Simulation summary

Zn3MgSe3Te in Amm2, #38, ε_biax = -3% in the (001) plane by DFT-PBEsol → calculated band gap 1.05 eV
Pt5Cr in P4/mmm, #123 by DFT-PBEsol → calculated band gap 0.00 eV
palladium diphosphide in C2/c, #15, under uniaxial strain of -2.4% in the [001] direction, other dimensions fixed by GW (G0W0@r2SCAN) → calculated band gap 0.71 eV; vs expt.: unstrained PdP2 (C2/c): band gap = 0.65 eV
arsenopyrite (iron arsenide sulfide) by hybrid DFT (HSE06) → calculated band gap 1.43 eV; vs expt.: band gap = 0.78 eV
half-Heusler SnPdHf, under 1.5 GPa pressure by hybrid DFT (HSE06) → calculated band gap 0.61 eV
MoTaSi4C6 in P3m1, #156 by HSE12s → calculated band gap 0.00 eV
HfCa2S4 in I4/mmm, #139 by hybrid DFT (HSE06) → calculated band gap 0.73 eV
Al5NAsP2Sb in Cm, #8 by DFT-PBEsol → calculated band gap 0.00 eV
HgAg2GeTe4 in I-42m, #121, biaxially strained by +1.5% in the (100) plane, cell otherwise fixed by hybrid DFT (HSE06) → calculated band gap 0.19 eV
TaTi2LuO8 in I-4m2, #119 by hybrid DFT (HSE06) → calculated band gap 4.34 eV
GaAlCdSe3Te in P1, #1, ε_biax = +1.5% in the (100) plane by PBEsol+D3(BJ) → calculated band gap 1.49 eV
Ti2HfScSb2 in I4mm, #107 by hybrid DFT (HSE06) → calculated band gap 0.00 eV